First-principles data

Task: estimate the PET-MAD-S 1.6 (machine-learned potential) result for ordered Na0.5Li1.5BeTe0.5S1.5 (space group Cm, monoclinic) (remark: doubtful: the cell and its end members may not have kept one structure).
Answer: mixing enthalpy with respect to Cm NaLi3Be2S4 and Cm NaLi3Be2Te4 15.75 meV/atom